According to transition-state theory on HSE06-D3(BJ)//r²SCAN+rVV10, the reaction Ru(PhEt)(Et-chd) → RuC16H22(H)* (in which its Ru-C bond parts, with what it took from the surface in brackets; Ru(PhEt)(Et-chd) = (1-ethyl-1,4-cyclohexadiene)(ethylbenzene)ruthenium) on α-cristobalite SiO2(101) with 4.9 Si-H per nm² (1.63 nm² cell, gas at 10 Pa) (remark: r2SCAN+rVV10 missed its lab check on sticking probabilities; a lower path may exist; the product can fall back, so it assumes a further step that takes 1 s; with estimated vibrations) has a log10 of the site-normalised net rate (s⁻¹) at 150 °C, parallel reactions not considered of -12.0, a log10 of the site-normalised net rate (s⁻¹) at 250 °C, parallel reactions not considered of -9.8, a log10 of the site-normalised net rate (s⁻¹) at 350 °C, parallel reactions not considered of -9.2 and a log10 of the site-normalised net rate (s⁻¹) at 450 °C, parallel reactions not considered of -9.8. According to transition-state theory on HSE06-D3(BJ)//r²SCAN+rVV10, the reaction WOCl4 → WOCl3* + Cl* at a full inhibitor layer of aniline (bound by aniline + OH* → C6H6N* + H2O; 4.5 per nm²) on amorphous Al2O3 with 7.2 OH/nm² (at a gas pressure of 10 Pa, in a 1.11 nm² simulation cell) (remark: not checked against measurements; from a constrained structure, not a true saddle; its electronic state is in doubt; one patch of a glass that a learned potential made; the final products' energy is unknown; the slab has a lower form; with estimated vibrations) has a log10 of the site-normalised net rate (s⁻¹) at 250 °C, parallel reactions not considered of -37.0, a log10 of the site-normalised net rate (s⁻¹) at 400 °C, parallel reactions not considered of -29.2 and a log10 of the site-normalised net rate (s⁻¹) at 550 °C, parallel reactions not considered of -24.2. According to transition-state theory on HSE06-D3(BJ)//r²SCAN+rVV10, the reaction MoO2Cl2 → MoO2Cl* + Cl* (with one of the surface's O pulled off it and onto the Mo in the product's settled form) on amorphous HfO2 slab terminated by 6.7 F per nm² (at a gas pressure of 10 Pa, in a 1.19 nm² simulation cell) (remark: r2SCAN+rVV10 missed its lab check on sticking probabilities; includes a rearrangement of the surface; one patch of a glass that a learned potential made; the product can fall back, so it assumes a further step that takes 1 s; the slab has a lower form) has a log10 of the site-normalised net rate (s⁻¹) at 150 °C, parallel reactions not considered of 4.0, a log10 of the site-normalised net rate (s⁻¹) at 250 °C, parallel reactions not considered of 3.8, a log10 of the site-normalised net rate (s⁻¹) at 350 °C, parallel reactions not considered of 2.9 and a log10 of the site-normalised net rate (s⁻¹) at 450 °C, parallel reactions not considered of 0.8. At the transition-state theory on ωB97M-V//r²SCAN+rVV10 level, the reaction C5H13O3Si* + H2O → C5H14O3Si + OH* at a full inhibitor layer of trimethoxy(propyl)silane (bound by Si(nPr)(OMe)3 + H* → SiC5H13O2* + CH4O; 2.0 per nm²) on amorphous WO3 with 4.1 OH per nm² (a model of tungsten's native oxide) (1.46 nm² cell, gas at 10 Pa) (remark: r2SCAN+rVV10 missed its lab check on layers' densities and losses; a higher saddle may lie on the way; one patch of a glass that a learned potential made; with estimated vibrations) shows a log10 of the site-normalised net rate (s⁻¹) at 150 °C, parallel reactions not considered of -15.1, a log10 of the site-normalised net rate (s⁻¹) at 250 °C, parallel reactions not considered of -12.2, a log10 of the site-normalised net rate (s⁻¹) at 350 °C, parallel reactions not considered of -10.2 and a log10 of the site-normalised net rate (s⁻¹) at 450 °C, parallel reactions not considered of -8.7. At the transition-state theory on r²SCAN+rVV10 level, the reaction Ru(dmbd)(CO)3 → RuC9H10O3* (in which the surface's O-H bond parts; Ru(dmbd)(CO)3 = tricarbonyl(2,3-dimethylbutadiene)ruthenium) on (0001) facet of wurtzite-type ZnO bearing 5.6 bridging hydroxyl (OH) groups per square nanometer (at a gas pressure of 10 Pa, in a 1.08 nm² simulation cell) (remark: this method missed its lab check on sticking probabilities; a lower, reacted state exists; the polar slab has an unscreened field; the product can fall back, so it assumes a further step that takes 1 s) shows a log10 of the site-normalised net rate (s⁻¹) at 150 °C, parallel reactions not considered of -1.3, a log10 of the site-normalised net rate (s⁻¹) at 250 °C, parallel reactions not considered of -4.3, a log10 of the site-normalised net rate (s⁻¹) at 350 °C, parallel reactions not considered of -6.3 and a log10 of the site-normalised net rate (s⁻¹) at 450 °C, parallel reactions not considered of -7.8. At the transition-state theory on r²SCAN+rVV10 level, the reaction MoO2Cl2 → MoOCl2* + O* at a full inhibitor layer of aniline (bound by aniline → C6H6N* + ½ H2; 3.5 per nm²) on tungsten (110) surface with an ordered (2×1) oxygen adlayer in three-fold hollows at half-monolayer coverage (at a gas pressure of 10 Pa, in a 1.70 nm² simulation cell) (remark: not checked against measurements; from a constrained structure, not a true saddle; the product can fall back, so it assumes a further step that takes 1 s; the top may be a constrained point on the way into the layer; with estimated vibrations) shows a log10 of the site-normalised net rate (s⁻¹) at 250 °C, parallel reactions not considered of -9.0, a log10 of the site-normalised net rate (s⁻¹) at 400 °C, parallel reactions not considered of -10.1 and a log10 of the site-normalised net rate (s⁻¹) at 550 °C, parallel reactions not considered of -10.8. At the transition-state theory on rev-vdW-DF2//r²SCAN+rVV10 level, the reaction Mo(cht)(CO)3 → C10H7MoO3* + H* (by C-H scission, on the surface's metal atoms; Mo(cht)(CO)3 = tricarbonyl(cycloheptatriene)molybdenum) at a full inhibitor layer of acetylacetone (enol) (bound by Hacac → C5H7O2* + ½ H2; 3.4 per nm²), less one molecule per cell, on bare TiN(100) (1.78 nm² cell, gas at 10 Pa) (remark: not checked against measurements; a product has no bond to the surface, and might desorb; an unconfirmed saddle; assumes that the H is carried off; with estimated vibrations) shows a log10 of the site-normalised net rate (s⁻¹) at 150 °C, parallel reactions not considered of -24.7, a log10 of the site-normalised net rate (s⁻¹) at 250 °C, parallel reactions not considered of -20.6 and a log10 of the site-normalised net rate (s⁻¹) at 350 °C, parallel reactions not considered of -17.8. At the transition-state theory on r²SCAN+rVV10 level, the reaction [C3H2N2]H* + HfCl4 → [C3H2N2]HfCl3* + HCl at a full inhibitor layer of imidazole (bound by imidazole → C3H3N2* + ½ H2; 6.1 per nm²) on Cu(111) (clean surface) (at a gas pressure of 10 Pa, in a 1.48 nm² simulation cell) (remark: not checked against measurements; with estimated vibrations) shows a log10 of the site-normalised net rate (s⁻¹) at 150 °C, parallel reactions not considered of -21.8, a log10 of the site-normalised net rate (s⁻¹) at 250 °C, parallel reactions not considered of -17.7 and a log10 of the site-normalised net rate (s⁻¹) at 350 °C, parallel reactions not considered of -14.8. According to transition-state theory on HSE06-D3(BJ)//r²SCAN+rVV10, the reaction O-H* + Ru(tmm)(CO)3 → O-Ru(CO)3(tmm·H)* (Ru(tmm)(CO)3 = tricarbonyl(trimethylenemethane)ruthenium) at a full inhibitor layer of pyridine (bound by pyridine → C5H4N* + H*; 2.0 per nm²), less one molecule per cell, on amorphous MoO3 with 4.1 OH per nm² (a model of molybdenum's native oxide) (1.46 nm² cell, gas at 10 Pa) (remark: not checked against measurements; a structure isn't fully relaxed; from a constrained structure, not a true saddle; one patch of a glass that a learned potential made; the product can fall back, so it assumes a further step that takes 1 s; with estimated vibrations) has a log10 of the site-normalised net rate (s⁻¹) at 150 °C, parallel reactions not considered of -8.5, a log10 of the site-normalised net rate (s⁻¹) at 250 °C, parallel reactions not considered of -9.4 and a log10 of the site-normalised net rate (s⁻¹) at 350 °C, parallel reactions not considered of -10.1. At the transition-state theory on r²SCAN+rVV10 level, the reaction Hf(MeCp)2Me2 → HfC7H10* + C6H7* + CH3* (in which further bonds part too; Hf(MeCp)2Me2 = dimethylbis(methylcyclopentadienyl)hafnium) on Ru(0001) (clean surface) (at a gas pressure of 10 Pa, in a 1.57 nm² simulation cell) (remark: this method missed its lab check on sticking probabilities; a higher saddle may lie on the way; a lower path may exist; other bonds change too; the adsorbed molecule has a nearly broken bond; the saddle may be that of another motion) shows a log10 of the site-normalised net rate (s⁻¹) at 150 °C, parallel reactions not considered of 4.1, a log10 of the site-normalised net rate (s⁻¹) at 250 °C, parallel reactions not considered of 4.1, a log10 of the site-normalised net rate (s⁻¹) at 350 °C, parallel reactions not considered of 4.0 and a log10 of the site-normalised net rate (s⁻¹) at 450 °C, parallel reactions not considered of 4.0. According to transition-state theory on r²SCAN+rVV10, the reaction CoCp(CO)2 → Co(C5H5)(CO)* + CO* (CoCp(CO)2 = dicarbonyl(cyclopentadienyl)cobalt) at a full inhibitor layer of (dimethylamino)trimethylsilane (bound by SiMe3(NMe2) → SiC5H14N* + ½ H2; 2.0 per nm²), less one molecule per cell, on Co(0001) (clean surface) (at a gas pressure of 10 Pa, in a 1.47 nm² simulation cell) (remark: not checked against measurements; the product can fall back, so it assumes a further step that takes 1 s; with estimated vibrations) has a log10 of the site-normalised net rate (s⁻¹) at 150 °C, parallel reactions not considered of 3.7, a log10 of the site-normalised net rate (s⁻¹) at 250 °C, parallel reactions not considered of 3.1 and a log10 of the site-normalised net rate (s⁻¹) at 350 °C, parallel reactions not considered of 2.7. At the transition-state theory on rev-vdW-DF2//r²SCAN+rVV10 level, the reaction Ge-H* + SiH3Cl → Ge-SiH3* + HCl on hydrogen-passivated Si0.5Ge0.5(100)-(2×1) surface with a single H on every dimer atom (at a gas pressure of 10 Pa, in a 1.22 nm² simulation cell) (remark: this method missed its lab check on sticking probabilities; one random arrangement of the alloy; with estimated vibrations) shows a log10 of the site-normalised net rate (s⁻¹) at 150 °C, parallel reactions not considered of -14.0, a log10 of the site-normalised net rate (s⁻¹) at 250 °C, parallel reactions not considered of -11.0, a log10 of the site-normalised net rate (s⁻¹) at 350 °C, parallel reactions not considered of -8.9 and a log10 of the site-normalised net rate (s⁻¹) at 450 °C, parallel reactions not considered of -7.4. At the transition-state theory on r²SCAN+rVV10 level, the reaction Si(OH)(OtBu)3 → Si(OH)(OtBu)2* + OtBu* (Si(OH)(OtBu)3 = tris(tert-butoxy)(hydroxy)silane) at a full inhibitor layer of butanethiol (bound by BuSH → C4H9S* + ½ H2; 5.9 per nm²), less one molecule per cell, on Mo(110) (clean surface) (at a gas pressure of 10 Pa, in a 1.54 nm² simulation cell) (remark: not checked against measurements; a structure isn't fully relaxed; a surface atom is drawn up, over an unknown barrier; from a constrained structure, not a true saddle; the final products' energy is unknown; the inhibitors move aside, over an unknown barrier; with estimated vibrations) shows a log10 of the site-normalised net rate (s⁻¹) at 150 °C, parallel reactions not considered of -99.2, a log10 of the site-normalised net rate (s⁻¹) at 250 °C, parallel reactions not considered of -81.0 and a log10 of the site-normalised net rate (s⁻¹) at 350 °C, parallel reactions not considered of -68.6. At the transition-state theory on HSE06-D3(BJ)//r²SCAN+rVV10 level, the reaction Cl* + RuO4 → RuO4Cl* (bound by one of its O in the place of that Cl) on (0001) surface of β-Si3N4 bearing 6.0 chlorine atoms and 6.0 NH groups per square nanometer (at a gas pressure of 10 Pa, in a 1.50 nm² simulation cell) (remark: r2SCAN+rVV10 missed its lab check on sticking probabilities; a lower path may exist; its electronic state is in doubt; the product can fall back, so it assumes a further step that takes 1 s) shows a log10 of the site-normalised net rate (s⁻¹) at 150 °C, parallel reactions not considered of -19.9, a log10 of the site-normalised net rate (s⁻¹) at 250 °C, parallel reactions not considered of -16.1, a log10 of the site-normalised net rate (s⁻¹) at 350 °C, parallel reactions not considered of -14.5 and a log10 of the site-normalised net rate (s⁻¹) at 450 °C, parallel reactions not considered of -14.1. At the transition-state theory on HSE06-D3(BJ)//r²SCAN+rVV10 level, the reaction [C4H9O3P]* + HfCl4 → Cl* + [C4H9O3P]HfCl3* at a full inhibitor layer of butylphosphonic acid (bound by BuPO3H2 → PC4H10O3* + H*; 2.8 per nm²), less one molecule per cell, on OH-terminated wz-CoO(0001), 5.7 bridge-bonded OH per nm², a model for cobalt's native oxide (at a gas pressure of 10 Pa, in a 1.40 nm² simulation cell) (remark: not checked against measurements; from a constrained structure, not a true saddle; the product can fall back, so it assumes a further step that takes 1 s; with estimated vibrations) shows a log10 of the site-normalised net rate (s⁻¹) at 150 °C, parallel reactions not considered of -9.7, a log10 of the site-normalised net rate (s⁻¹) at 250 °C, parallel reactions not considered of -7.6 and a log10 of the site-normalised net rate (s⁻¹) at 350 °C, parallel reactions not considered of -6.2. According to transition-state theory on r²SCAN+rVV10, the reaction [C4H9S]* + MoO2Cl2 → Cl* + [C4H9S]MoO2Cl at a full inhibitor layer of butanethiol (bound by BuSH + NH2* → C4H9S* + NH3; 3.4 per nm²), less one molecule per cell, on Si(100)-(2×1) surface with one NH2 and one H per dimer and all NH2 groups aligned on one side of the row (at a gas pressure of 10 Pa, in a 1.18 nm² simulation cell) (remark: not checked against measurements; with estimated vibrations) has a log10 of the site-normalised net rate (s⁻¹) at 250 °C, parallel reactions not considered of -3.3, a log10 of the site-normalised net rate (s⁻¹) at 400 °C, parallel reactions not considered of -2.9 and a log10 of the site-normalised net rate (s⁻¹) at 550 °C, parallel reactions not considered of -2.6.